Simulation summary

[HSE06] IrSnS (No. 14): volume per atom = 18.6 A^3/atom
[r2SCAN] Rb₃K₃Hg₃Te₂Se (No. 44): calculated energy band gap = 2.23 eV
[PET-OMAD-S (machine-learned potential)] MgCdO₂ (No. 166), +0.8% biaxial strain in the (0001) plane: Tr(κL)/3 at room temperature = 6.686 W/m-K, phonon thermal conductivity κph in the plane normal to c at room temperature = 6.885 W/m-K, lattice thermal conductivity in the c direction at room temperature = 6.288 W/m-K, average lattice thermal conductivity of the isotopically pure crystal at room temperature = 6.819 W/m-K
[PET-MAD-S 1.6 (machine-learned potential)] MgZn₃Se₃Te (No. 160): wavenumber of the lowest-lying optical phonon at the Brillouin zone centre (negative if imaginary) = 36.86 1/cm
[vdW-DF-cx] LaCo₂In₂B (No. 123): net magnetization = 0.24 μB per atom
[r²SCAN+D3(BJ)] RaMgPH (No. 156): wavenumber of the lowest-lying optical phonon at the Brillouin zone centre (negative if imaginary) = 125.3 1/cm, ⟨ε∞⟩ = 6.714, directionally averaged long-wavelength refractive index = 2.591, Δn (ne − no) = -0.070
[HISS+SOC] Sb₃AlN₃As (No. 6): density of states within about 0.2 eV of the Fermi energy = 0.157 states/eV per atom
[EAM (force field)] Ti₂WAl₉ (No. 69) (remark: doubtful: it relaxed to a cell whose proportions differ from the given one's by over 8%): wavenumber of the lowest-lying optical phonon at the Brillouin zone centre (negative if imaginary) = 46.45 1/cm
[M06-SX] wurtzite ZnS (P63mc): calculated minimum direct band gap = 3.581 eV; vs measured: band gap 3.91 eV (2H, 2 K, gap at Gamma)
[PET-OMat-S (machine-learned potential)] Mg₆ZnO₇ (No. 166), at 2 GPa: volume per atom = 9.6 A^3/atom
[PBEsol] TaSi₂CGe₂ (No. 44): wavenumber of the lowest-lying optical phonon at the Brillouin zone centre (negative if imaginary) = 25.03 1/cm
[PBEsol] Ga₂ZnGeN₄ (No. 82): wavenumber of the lowest-lying optical phonon at the Brillouin zone centre (negative if imaginary) = 174.8 1/cm
[HSE06] In₂C₃N₆ (No. 12), -3% uniaxial strain along [100]: wavenumber of the lowest-lying optical phonon at the Brillouin zone centre (negative if imaginary) = 85.67 1/cm
[BEEF-vdW] PtSeTe (No. 164), -2.25% uniaxial strain along [1-100]: density of states within about 0.2 eV of the Fermi energy = 0.400 states/eV per atom, strain energy per atom = 3.467 meV per atom, uniaxial stress (tension positive) = -2.000 GPa
[AK13] AgInCl₄ (No. 82), at 6 GPa: ⟨ε∞⟩ = 3.160, directionally averaged long-wavelength refractive index = 1.778
[PBEsol] ZrIn₂Ga (No. 139) (remark: without LO-TO splitting): highest phonon wavenumber at q = 0 (without LO–TO splitting) = 192 1/cm
[PBEsol] LaRuNiP₂ (No. 119): volume per atom = 16.5 A^3/atom
[MACE-MPA-0 (machine-learned potential)] Cd2SnSiAs4 (I-42m), +3.6% uniaxial strain along [100]: volume per atom = 27.4 A^3/atom
[SevenNet-0+D3(BJ) (machine-learned potential)] Na₂CdSiSe₂Te₂ (No. 5) (remark: without LO-TO splitting): highest phonon wavenumber at q = 0 (without LO–TO splitting) = 449 1/cm
[PBEsol] Mg₉InSn₂ (No. 123): C33 = 77.06 GPa, C44 = 17.81 GPa, Poisson's ratio (Hill) = 0.305, longitudinal sound velocity vl (polycrystalline) = 4.477 km/s, speed of sound (shear waves, polycrystal) = 2.371 km/s, Debye temperature from elastic wave velocities = 281.7 K
[PBEsol] PdCuS₂ (No. 53): wavenumber of the lowest-lying optical phonon at the Brillouin zone centre (negative if imaginary) = 30.07 1/cm, electron-phonon coupling strength λ = 0.235, mean free path le of conduction electrons at room temperature = 8.823 nm
[PBEsol] L12 FePd3 (Pm-3m): volume per atom = 14.0 A^3/atom
[r²SCAN+rVV10+SOC] InGa₂AlN₂P₂ (No. 6): ΔHf = -0.40 eV per atom
[HSE12s] scheelite LuNbO₄: calculated minimum direct band gap = 5.729 eV
[WC] RbLiZnF₆ (No. 149) (remark: doubtful: a missing or small moment may come from starting with too little spin, or none): wavenumber of the lowest-lying optical phonon at the Brillouin zone centre (negative if imaginary) = 68.00 1/cm
[vdW-DF-C09] ZnPb₂Se₃ (No. 164): wavenumber of the lowest-lying optical phonon at the Brillouin zone centre (negative if imaginary) = 42.08 1/cm
[WC] IrRu₃ (No. 194): calculated energy band gap = 0.00 eV
[OFR2] AgAlO2 (P63/mmc), -1% biaxial strain in the (0001) plane: strain energy per atom = 2.795 meV per atom, direction-averaged in-plane stress σip (positive for tension) = -3.920 GPa
[Stillinger-Weber (force field)] CdHgZn2Se4 (P3m1), +6.75% shear strain between [11-20] and [1-100]: strain energy per atom = 10.64 meV per atom, shear stress = 1.953 GPa
[TM] LaRhNiGa₂ (No. 119): volume per atom = 17.9 A^3/atom
[SCAN+rVV10] BaSrPd₂Ge₆ (No. 38): ΔHf = -0.67 eV per atom
[HSE06] Cs₂NaAsBr₂Cl₄ (No. 139) (remark: doubtful: the cell and its end members may not have kept one structure): energy of mixing ΔE_mix (reference states: Cs₂NaAsBr₆ and Cs₂NaAsCl₆, both in space group Fm3̄m) = 4.993 meV per atom